r2SCAN predicts that tungsten (W) [Pm-3n, cubic] (A15 phase, under uniaxial tensile stress along [100]) has an E_strain at tensile strain ε = 1% of 2.8 meV/atom, an E_strain at tensile strain ε = 2.5% of 16.8 meV/atom, an E_strain at tensile strain ε = 5% of 63.2 meV/atom, an E_strain at tensile strain ε = 7.5% of 132.4 meV/atom, an E_strain at tensile strain ε = 10% of 217.9 meV/atom and an E_strain at tensile strain ε = 12.5% of 312.5 meV/atom. transition-state theory on HSE06-D3(BJ)//r2SCAN+rVV10 gives the etch step (*O)3Si(OH) + HF(g) + HF(g) → (*O)2SiF(OH) + *OH + HF(g) (HF breaking the Si-O back bond, with a second HF as the proton's relay) on amorphous SiO2 (4.1 OH/nm²) (site with one Si atom initially bonded to four O atoms (1.60, 1.63, 1.64, 1.64 Å), 1.45 nm² surface cell) (remark: r2SCAN+rVV10 missed its lab check on barriers; one patch of a glass that a learned potential made; one site of one small amorphous model; the surface is metastable, as it has a lower form) a log10(k/s⁻¹) from the adsorbed state at 25 °C of -10.1, a log10(k/s⁻¹) from the adsorbed state at 250 °C of -0.6 and a log10(k/s⁻¹) from the adsorbed state at 600 °C of 4.4. ωB97M-V/SMD//B3LYP-D4 predicts that the aqueous cleavage of the Si-N bond of Si(CH2SiH3)(OH)2-NHSiH3 (a cluster model of SiCN) by two HF (3 further explicit waters, etchant at 1 mol/L, its parts already together, associative path) (remark: this method missed its lab check) has a relative Gibbs energy of the pre-reactive complex (25 °C, separated reactants as zero) of 20.0 kJ/mol, a Gibbs free energy of the first transition state (Si-F bond formation) relative to the separated reactants at 25 °C of 40.6 kJ/mol, a G_rel of the intermediate (adduct, 25 °C, separated reactants as reference) of -1.4 kJ/mol, a G_rel(TS2) at 25 °C (Si–N bond rupture, isolated reactants = 0) of -0.2 kJ/mol and a Gibbs energy ΔG of the post-reactive complex relative to the reactants at infinite separation (25 °C) of -45.1 kJ/mol. LAK on r2SCAN geometries gives a Zn atom (bonded to 4 O at 1.91 to 2.01 Å) in In-Zn-O in the amorphous phase (In:Zn at. ratio 1:2) (pristine structure from quench run 5) (remark: such values missed their lab check; a learned potential made the glass) a zinc-67 quadrupolar coupling C_Q of -18.9 MHz.